First-principles data

Crystal; Space group; System; Method; Remark; Result
tetragonal Zn2OS; I-42d; (110) surface, 7.0-Å-thick slab; rMS-RPBEl; doubtful: it includes the strain energy of another functional's geometry; γ_surf 0.4 J/m²
tetragonal Sc4Ru3Co; I4/mmm; (100) surface, 6.7-Å-thick slab; HSE; -; computed bandgap 0.0 eV
Cs5HBr4; I4/mmm; (001) surface, 17.6 Å film; r²SCAN; -; ionisation energy 4.0 eV
orthorhombic GdRu2B2; Fddd; (010) surface, 8.9-Å-thick slab; HSE; doubtful: it includes the strain energy of another functional's geometry; γ_surf 2.2 J/m²
monoclinic YSc4N5; C2/m; (100) surface, 9.3-Å-thick slab; r²SCAN; -; ionisation energy 3.9 eV
orthorhombic NbRuP; Pnma; (001) surface, 7.1-Å-thick slab; LDA; doubtful: it includes the strain energy of another functional's geometry; γ_surf 3.1 J/m²
trigonal HfSn4S3Se7; P3m1; -; r²SCANh; -; "computed largest spacing between adjacent energy levels near the Fermi level 0.976 eV; computed highest occupied to lowest unoccupied eigenvalue gap 0.976 eV"
L12 YPd3; Pm-3m; neutral V_Pd center, supercell of 32 atoms; r²SCAN+D3(BJ)-ATM; -; DOS within ~0.4 eV of EF 0.449 states/eV per atom
orthorhombic ordered Ga0.75Al0.25P0.75As0.25; Pmm2; (100) surface, 9.7-Å-thick slab; SCAN+rVV10; doubtful: it includes the strain energy of another functional's geometry; γ_surf 1.0 J/m²
monoclinic Bi2Sb4SeTe8; C2/m; two-dimensional structure, 2 monolayers; LDA; -; electron affinity (EA) 4.7 eV
monoclinic CrPO4F; C2/c; -; HSE; -; "computed highest occupied to lowest unoccupied eigenvalue gap 1.306 eV; max. atomic spin moment ms 2.043 μ_B"
tetragonal In2GaPSb2; I-4m2; neutral V_Ga center, supercell of 30 atoms; HSE; -; "computed largest spacing between adjacent energy levels near the Fermi level 0.270 eV; computed highest occupied to lowest unoccupied eigenvalue gap 0.000 eV"
ordered Hf0.5Ti0.5S0.5Se1.5; -; two-dimensional structure; optPBE-vdW; -; ionisation energy 5.6 eV
rhombohedral RbCrSe2; R-3m; (11-20) surface, 7.6-Å-thick slab; PBEsol+DMFT; -; "largest lasting magnetic moment of any d shell in the paramagnetic regime 3.269 μ_B; instantaneous d-shell moment (maximum over sites) 3.459 μ_B"
orthorhombic Ba2PbSrO4; Cmmm; -; MACE-MPA-0 (machine-learned potential); doubtful: the cell and its end members may not have kept one structure; alloy formation enthalpy from the Cmmm parent compounds Ba3SrO4 and Pb3SrO4 -3.323 meV atom⁻¹
monoclinic FrRbO4; C2/m; (010) surface, 4.3-Å-thick slab; r²SCAN; -; γ_surf 0.3 J/m²
monoclinic ordered In0.2Al0.8P0.4As0.6; Cm; -; r²SCAN+D3(BJ); doubtful; effective mass of electrons 0.33 m0
rhombohedral ordered SnS0.5Se1.5; R-3m; two-dimensional structure, 1 monolayer; LDA; -; electron affinity (EA) 5.4 eV
IrB; -; (100) slab, ~8 Å thick, outermost Ir replaced by Pt; GGA-PBEsol; -; DOS within ~0.2 eV of EF 0.358 states/eV per atom
tetragonal MnReIr8; P4/m; -; r²SCAN+SOC; -; magnetic moment 0.3 μB per atom
Mg3Al2SiO8; Cm; -; HSE; -; "theoretical density 3.393 g cm⁻³; mean distance to the closest neighbouring atom 1.839 Å; unit-cell parameter a 16.62 Å; b-axis length 3.012 Å; cell length c 5.558 Å; cell angle beta (conventional cell) 95.32 deg"
Ruddlesden-Popper Ba2ZrO4; I4/mmm; Ta_Zr center, substitution level 1/5; HSE; doubtful; "total magnetic moment per cell 0.500 μ_B; max. atomic spin moment ms 0.178 μ_B"
hexagonal Zn7Al; P-6m2; Cd_Zn center (site 3 of 3), substitution level 1/21; r²SCAN; -; substitutional energy 0.3 eV
CuCNS; P63mc; Bi substituting for Cu, 1 in 8; GGA-PBEsol; doubtful; per-atom volume change ΔV/V0 2.817 %
trigonal GaBPSb; P3m1; Si_P center, substitution level 1/9; r²SCAN+SOC; doubtful; substitutional energy 1.3 eV
tetragonal TiAl3N4; I4/mmm; (100) surface, 8.2-Å-thick slab; optB88-vdW; doubtful: it includes the strain energy of another functional's geometry; γ_surf 1.5 J/m²
tetragonal CuBO2; I-42d; (110) surface, 15.2-Å-thick slab; r²SCAN; -; γ_surf 0.5 J/m²
ferroelectric LiNbO3; R3c; As substituting for Li, 1 in 8; LDA; -; max. atomic spin moment ms 0.007 μ_B
trigonal PtNi2Cu3; P3m1; -; HSE; -; computed bandgap 0.0 eV
monoclinic NaY2AgSe4; P2/m; neutral V_Y center (site 1 of 2), 32-atom supercell, elemental reference states; r²SCAN+rVV10; -; formation energy E_f 7.5 eV
orthorhombic H2MnOCl2; Pnma; (100) surface, 4.4-Å-thick slab; N12; -; max. atomic spin moment ms 4.431 μ_B
trigonal Ti3AgS6; P-31c; neutral Ag_Ti center (site 1 of 2), supercell of 40 atoms; HISS; -; DOS within ~0.4 eV of EF 0.352 states/eV per atom